## barium silicide (BaSi4) (space group I4/mmm, #139)
a learned potential results
energy above this crystal of the lowest-lying other polymorph found in a search (ML potential only, both structures optimized): -51 meV/atom